DFT results

CdGeAsP in I2<sub>1</sub>2<sub>1</sub>2<sub>1</sub>
functional: TASK
median energy of the optical transitions: 4.402 eV

Hf3Sb in I-4, (100) surface, 11.1 Å film
functional: TM
work function: 3.64 eV

Sr<sub>2</sub>ScIr<sub>4</sub>Ge<sub>3</sub> in P-4m2, aluminum incorporated on the germanium sublattice (Al<sub>Ge</sub>) (4-fold site), sublattice concentration 1/12
functional: r²SCAN
substitution energy: -0.44 eV

SrHfPd<sub>2</sub> in P4/mmm, neutral hafnium-on-palladium antisite (Hf<sub>Pd</sub>), supercell size: 32 atoms, reference: pure elements
functional: PET-OMAD-S (machine-learned potential)
formation energy: 3.09 eV